DFT results

pristine Si(100) in the p(2×2) buckled-dimer reconstruction after an uptake of 6.8 HBr nm⁻², recoil ejection of SiBr3(SiH) from the surface, kick along the outward normal to the group SiBr3(SiH) as a whole, which has 2 Si-Si bonds to the surface and whose Si lies 3.10 Å below the highest atom, 1.18 nm² cell at 0 K, one trajectory after a recoil of 7.341 eV by r2SCAN molecular dynamics → spin magnetic moment within the atom-centered spheres of the SiBr3(SiH) at 24.99 fs into the trajectory 0.00 Bohr magnetons, spin magnetic moment within the atom-centered spheres of the SiBr3(SiH) at 49.19 fs into the trajectory 0.00 Bohr magnetons, spin magnetic moment within the atom-centered spheres of the SiBr3(SiH) at 79.99 fs into the trajectory 0.00 Bohr magnetons, spin magnetic moment within the atom-centered spheres of the SiBr3(SiH) at 115.19 fs into the trajectory 0.00 Bohr magnetons, spin magnetic moment within the atom-centered spheres of the SiBr3(SiH) at 172.39 fs into the trajectory 0.00 Bohr magnetons, spin magnetic moment within the atom-centered spheres of the SiBr3(SiH) at 293.39 fs into the trajectory 0.00 Bohr magnetons